DFT results

With WC, we obtain for Cs2LiSbI6 (Fm-3m) (at 6 GPa) a lowest optical phonon at the zone centre (negative if imaginary) of -27.86 cm⁻¹.